Computed values

Crystal; Space group; System; Method; d_NN(Ta–S) at q = +3 [Å]; Δr(Ta) from the lattice site, q = +3 [Å]; d_NN(Ta–S) at q = +1 [Å]; Δr(Ta) from the lattice site, q = +1 [Å]; d_NN(Ta–S) at q = 0 [Å]; Δr(Ta) from the lattice site, q = 0 [Å]
Zn4SeS3; P-43m; Zn-site Ta, an ordered alloy; DFT-HSE06; 2.30; 0.01; 2.40; 0.04; 2.35; 0.42